First-principles data

When InNF [C2/m] is calculated with HSE06, the electronic dielectric constant is 3.84, the refractive index n is 1.96, the birefringence is 0.408, the R (below E$_{g}$) is 0.105 and the electronic polarizability α$_{e}$ is 7.24 Å³ per formula unit.